## NaLi₁₃Cu₇Sn₇ (space group No. 160)
r2SCAN+rVV10 results
magnetic moment: 0.00 μ_B/atom

## RbGaPo₂ (space group No. 140)
r²SCAN results
incompressibility: 17 GPa

## Gd₂FeN₃ (space group No. 71)
HSE06 results
calculated electronic band gap: 1.34 eV

## Ga₃GeS₄ (space group No. 156)
r²SCAN results
incompressibility: 22 GPa